Simulation summary

A neutral Se atom on Ge's site in Cl-terminated Ge(001)-(2×1) (1.28 nm² simulation cell) was studied in r2SCAN+rVV10 (remark: this method missed its lab check; includes a rearrangement of the surface), where its energy of the atom in the third layer under a dimer row relative to the ninth layer equals -0.76 eV.